{"compound": "Sc-Pt-Ga-Al compound ScPtGaAl", "space_group": "Cmc2_1, #36", "system": "Ge-on-Al substitution (GeAl), 1/8 substitution", "method": "r²SCAN", "density of states within about 0.4 eV of the Fermi energy [states/eV per atom]": 0.331}
{"compound": "PtRaBr2Cl4", "space_group": "C2, #5", "method": "GGA-PBEsol", "remark": "doubtful", "average electron effective mass [m₀]": 0.44}
{"compound": "Hf5Fe2Au", "space_group": "I4/mcm", "system": "neutral Fe-on-Au antisite, 32-atom cell, from the pure elements", "method": "r²SCAN", "defect formation enthalpy ΔHf [eV]": 2.3}
{"compound": "Tl2Pd3Se4 (thallium palladium selenide)", "space_group": "Fmmm, #69", "system": "In-on-Tl substitution (InTl), 1/8 substitution", "method": "HSE06", "theoretical widest gap in the density of states around EF [eV]": 0.801, "theoretical HOMO-LUMO gap [eV]": 0.801}
{"compound": "Pd-In compound Pd3In7", "space_group": "Im-3m, #229", "system": "Hf-on-In substitution (HfIn) (7-fold site), 1/28 substitution", "method": "r²SCAN+D3(BJ)", "density of states within about 0.4 eV of the Fermi energy [states/eV per atom]": 0.240}
{"compound": "Ga3In5Te2Se6", "space_group": "Cm, #8", "system": "freestanding sheet, 1L nanosheet", "method": "HSE06+D3", "ionisation energy [eV]": 6.2}
{"compound": "CuBSSe", "space_group": "Cc", "method": "r²SCAN+SOC", "direction-averaged hole mass mh (harmonic mean) [m₀]": 0.424}
{"compound": "Sc6PtBi2", "space_group": "P31m", "system": "neutral Pt interstitial, 27-atom cell, from the pure elements", "method": "MS-PBEl", "remark": "doubtful: it includes the strain energy of another functional's geometry", "defect formation enthalpy ΔHf [eV]": -0.5}